Q: What does r2SCAN+rVV10//rev-vdW-DF2 give for MeC(NMe)2* + H2O* → MeC(NMe)(NHMe)* + OH* on Cu(111) (HMe-amd: N,N'-dimethylacetamidine, Me-amd: N,N'-dimethylacetamidinate) (remark: not checked against measurements)?
A: The ΔEr (each adsorbed species calculated separately) is -0.09 eV.

Task: estimate the rev-vdW-DF2 result for the reaction CHC* + O* → C2* + OH* on Mo(321) (remark: not checked against measurements).
Answer: ΔEr (each adsorbed species calculated separately) 0.57 eV

Q: What does optB88-vdW//rev-vdW-DF2 give for the reaction Ir(Me-amd)* + O* → Ir(CH3NC(CH3)NCH2)* + OH* on Ir(111) (Me-amd: N,N'-dimethylacetamidinate) (remark: this method puts whole depositions too far uphill)?
A: The ΔEr (each adsorbed species calculated separately) is 0.12 eV.

Q: What does rev-vdW-DF2 give for the reaction AlHCl* → AlCl* + H* on Ru(0001) (remark: this method puts whole depositions too far uphill)?
A: The ΔEr (each adsorbed species calculated separately) is -0.08 eV.

Task: estimate the RPBE//r2SCAN+rVV10 result for the reaction Al(CH3)3(g) + H* → Al(CH3)2* + CH4(g) (exchange with a surface group; the molecule's C atom bonds to the surface group's H atom, and the rest of the molecule stays on the surface) at a surface Ga atom on H-precovered GaN(0001) (H-covered to 0.75 monolayer, 1.05 nm² periodic surface cell) (remark: not checked against measurements; other bonds change too).
Answer: reaction energy from separated reactants to separated products -0.92 eV, ΔE_rxn from the separated reactants to the adsorbed products, prior to desorption -0.85 eV and ΔE_des of the gaseous product -0.08 eV

Task: estimate the rev-vdW-DF2 result for CH3C(C)OH(ads) → CH2C(C)OH(ads) + H(ads) on the Rh(211) surface (remark: not checked against measurements).
Answer: ΔEr (each adsorbed species calculated separately) -0.32 eV

Q: What does RPBE//rev-vdW-DF2 give for the reaction WBr5* + SiH3* → WBr4* + SiH3Br* on W(110) (remark: this method puts whole depositions too far uphill)?
A: The ΔEr (each adsorbed species calculated separately) is -0.23 eV.

Q: What does RPBE//rev-vdW-DF2 give for the reaction Al(CH3CH(CH2)CH3)(dmap)* → Al(CH3CH(CH2)CH3)* + dmap* on Al/Ni-terminated NiAl(110) (dmap: 1-dimethylamino-2-propoxide) (remark: this method puts whole depositions too far uphill)?
A: The ΔEr (each adsorbed species calculated separately) is 0.80 eV.

Task: estimate the rev-vdW-DF2//r2SCAN+rVV10 result for the reaction [C11H19O2]* + HfCl4 → Cl* + [C11H19O2]HfCl3 at a full inhibitor layer of 2,2,6,6-tetramethyl-3,5-heptanedione (enol) (bound by Hthd + OH* → C11H19O2* + H2O; 1.4 per nm²) on a-SiO2 slab with 4.1 surface OH per nm² (cell footprint 1.45 nm²) (remark: not checked against measurements; one patch of a glass that a learned potential made; the reference layer relaxed to a lower form; the slab has a lower form).
Answer: adsorbed-product state energy with respect to the isolated reactants -0.07 eV and reaction energy from the separated reactants to the separated products -0.07 eV

Task: estimate the RPBE//rev-vdW-DF2 result for the reaction Mo(N(CH3)2)4* → Mo(N(CH3)2)3* + N(CH3)2* on Si-terminated hexagonal MoSi2(10-11) (remark: this method puts whole depositions too far uphill).
Answer: ΔEr (each adsorbed species calculated separately) -1.63 eV

Task: estimate the r2SCAN+rVV10//rev-vdW-DF2 result for the conversion of adsorbed Ti(NH)Br3 to adsorbed Ti(HBr)NBr2 on the N/Ti-terminated TiN(100) surface (remark: this method puts whole depositions too far uphill; a bond is so stretched that an adsorbate may be little more than its pieces).
Answer: ΔEr (each adsorbed species calculated separately) 2.47 eV

Task: estimate the r2SCAN on r2SCAN+rVV10 geometries result for the reaction Al-O + HF → Al-F + H-O of one molecule with one Al-O bond in amorphous Zr2Al2O7 network (at a representative 1.78 Å Al–O bond, with the attacked Al coordinated by 5 O, and the leaving O by 2 Al and 1 Zr at 95° and 136° to that bond) (remark: the same calculation in r2SCAN+rVV10 missed its lab check on reaction energies; a learned potential made the glass; other bonds change too; the search is unsure in glasses with a metal; the molecule falls apart with no barrier; the attacked bond doesn't fully break; includes a lasting rearrangement of the glass).
Answer: net reaction energy E_rxn (reference: molecule in vacuum and empty glass matrix, negative values favorable) -0.25 eV

Task: estimate the ωB97M-V//r2SCAN+rVV10 result for the reaction aniline → NHPh* + H* (by N-H scission) on aminated monoclinic HfO2(001) surface with 3.8 NH2 and 3.8 OH groups per nm² (all in bridging sites) (cell footprint 1.06 nm²) (remark: not checked against measurements; the slab has a lower form).
Answer: adsorbed-product state energy with respect to the isolated reactants -0.46 eV

Q: What does r2SCAN+rVV10 give for the reaction [C2H5O]* + MoOCl4 → Cl* + [C2H5O]MoOCl3 at a full inhibitor layer of ethanol (bound by EtOH + OH* → C2H5O* + H2O; 5.4 per nm²), less one molecule per cell, on a-Al2O3 slab with 7.2 surface OH per nm² (cell footprint 1.11 nm²) (remark: not checked against measurements; in the adsorbed product the ligand only bridges to the surface; one patch of a glass that a learned potential made; the slab has a lower form)?
A: The adsorbed-product state energy with respect to the isolated reactants is -0.64 eV.

Q: What does optB88-vdW//r2SCAN+rVV10 give for the reaction O-H* + Hf(OiPr)4 → O-Hf(OiPr)3* + iPrOH (Hf(OiPr)4 = tetraisopropoxohafnium) on a-TiO2 slab with 4.1 surface OH per nm² (cell footprint 1.46 nm²) (remark: not checked against measurements; includes a surface proton's move; one patch of a glass that a learned potential made; the path is probably at a poor site)?
A: The adsorbed-product state energy with respect to the isolated reactants is -2.46 eV, the reaction energy from the separated reactants to the separated products is -1.40 eV, the energy of the separated products relative to the separated reactants, with surface annealing is -1.94 eV and the gaseous product desorption energy is 1.06 eV.

Q: What does rev-vdW-DF2 give for H2* → 2 H* on Ni/Si-terminated NiSi(111) (remark: not checked against measurements)?
A: The ΔEr (each adsorbed species calculated separately) is -1.15 eV.

Task: estimate the RPBE//rev-vdW-DF2 result for the reaction CH3CH* → CH2CH* + H* on Al/Co-terminated CoAl(110) (remark: not checked against measurements).
Answer: ΔEr (each adsorbed species calculated separately) -0.33 eV

Q: What does optB88-vdW//rev-vdW-DF2 give for the reaction Ta((CH3)3CN)(N(CH3)2)2* → Ta(N(CH3)2)2* + (CH3)3CN* on N-terminated ε-TaN(10-11) (remark: this method puts whole depositions too far uphill)?
A: The ΔEr (each adsorbed species calculated separately) is 0.09 eV.

Q: What does rev-vdW-DF2//r2SCAN+rVV10 give for the etch step (*Ge)2(*GeH)SiH + F2(g) → (*Ge)2SiHF + *GeHF (F2 breaking the Si-Ge dimer bond; Ge in place of three of the site's Si neighbours) on silicon (100)-(2×1) with a single hydrogen on each dimer atom (simulation cell with a 1.18 nm² cross-section parallel to the surface) (remark: not checked against measurements)?
A: The ΔE_rxn (separated reactants → product) is -6.72 eV and the ΔE_rxn (separated reactants → product, most favourable site found) is -6.86 eV.

Task: estimate the RPBE//rev-vdW-DF2 result for the reaction Co(acac)2* + H* → Co(acac)* + Hacac* on Si-terminated CoSi2(111) (Hacac: acetylacetone (enol), acac: acetylacetonate) (remark: this method puts whole depositions too far uphill).
Answer: ΔEr (each adsorbed species calculated separately) -0.75 eV

Q: What does rev-vdW-DF2 give for SiH2F2* dissociation to SiHF2* and H* on C54-phase TiSi2(131) with mixed Si/Ti termination (indexed with a < b < c) (remark: not checked against measurements)?
A: The ΔEr (each adsorbed species calculated separately) is -0.48 eV.

Task: estimate the RPBE//rev-vdW-DF2 result for the reaction cyclo[CH2CH2CHCHCH]* → CpH* + H* on Al-terminated θ-CuAl2(001) (remark: not checked against measurements).
Answer: ΔEr (each adsorbed species calculated separately) 0.38 eV

Q: What does r2SCAN+rVV10 give for the reaction MoOF4 → MoOF3* + F* at a full inhibitor layer of acetic acid (bound by AcOH + NH2* → C2H3O2* + NH3; 4.3 per nm²) on a-Si3N4 with an areal density of 4.3 per nm² for NH2 and 4.3 per nm² for NH (cell footprint 1.16 nm²) (remark: not checked against measurements; its edge-sharing tetrahedra may be unusually reactive; one patch of a glass that a learned potential made; other bonds change too; the slab has a lower form)?
A: The adsorbed-product state energy with respect to the isolated reactants is -1.49 eV.

Q: What does r2SCAN on r2SCAN+rVV10 geometries give for the reaction Hf-O + HCl → Hf-Cl + H-O of one molecule with one Hf-O bond in amorphous HfSiO4 (at one 2.24 Å bond picked as typical, with the attacked Hf bonded to 6 O, and the leaving O to 1 Si and 2 Hf at angles of 104° and 127° to the bond) (remark: the same calculation in r2SCAN+rVV10 missed its lab check on reaction energies; a learned potential made the glass; other bonds change too; the search is unsure in glasses with a metal; the molecule splits at another bond first; the attacked bond doesn't fully break)?
A: The net reaction energy E_rxn (reference: molecule in vacuum and empty glass matrix, negative values favorable) is 0.77 eV.